compound & symmetry & system & theory & remark & result \\
\hline
chromium(III) sulfide & P$\bar{3}$1c & (2$\bar{1}$$\bar{1}$4) surface plane, 3 S termination above 4 Cr & DFT (r2SCAN) & - & occupied surface-state level above the bulk VBM 0.30 eV; E$_{CBM}$ − E$_{SS}$ (lowest unoccupied surface state) 0.22 eV; azimuthally averaged tensile surface stress 0.9 N/m \\
InAl$_{4}$Sb$_{5}$ & Imm2 & (0 1 0) surface plane, InSb termination above AlSb, from the bulk band edges & r²SCAN+rVV10 & - & VBM depth below vacuum 4.8 eV \\
double perovskite Ba2YSbO6 & Fm-3m & W on Sb's site & r²SCAN with HSE06 band edges & further charges may be stable & full width at half maximum of the emission band at 300 K for hole capture at charge 0 0.71 eV \\
Cu$_{2}$Al$_{2}$TeSe$_{3}$ & C2 & N$_\text{Te}$, at the chemical potential limit most favorable to the defect & r²SCAN with HSE06 band edges & - & defect formation enthalpy with the Fermi energy at midgap 2.12 eV \\